compound & system & method & shortest Ag-Ag distance within the cluster [Å] & shortest distance to a surface N atom [Å] & net Bader charge on the cluster [e] & net Hirshfeld spin moment on the cluster [μB] & adhesion energy against the free cluster frozen in this shape (positive if bound) [eV] \\
\hline
5-atom Ag cluster on the β-Si3N4(10-10) surface terminated by 4.5 NH2 and 4.5 NH per nm² & lowest heaped or upright form & r2SCAN+rVV10 & 2.56 & 2.28 & -0.15 & 0.8 & 3.57 \\